Simulation summary

DFT-r2SCAN run on intermetallic Ag4Zn3Al (P4/mmm) finished: plasma energy ħω_p = 8.05 eV, √⟨v_F²⟩ = 13.4 ×10⁵ m/s, ρλ = 10.4 ×10⁻¹⁶ Ω m², lowest plasma frequency ωp = 7.70 eV, maximum Drude plasma frequency = 8.22 eV, resistivity–mean free path product along the best axis = 9.92 ×10⁻¹⁶ Ω m²
r²SCAN+rVV10 run on BaCuPuTe3 (Cmcm) finished: nearest-neighbour bond length d(Cu–Te) = 2.63 Å, nearest-neighbour bond length d(Pu–Te) = 3.07 Å, nearest-neighbour bond length d(Ba–Te) = 3.46 Å
r²SCAN+rVV10 run on HfZrS4 (hafnium zirconium sulfide) (C2/m) finished: hole effective mass perpendicular to the bc plane = 0.42 mₑ, m*h,∥c = 1.9 mₑ, mh* along b = 1.9 mₑ
r²SCAN+U run on Cr(SeO3)2 (P21/c) finished: cell volume per atom = 14.4 Å³ per atom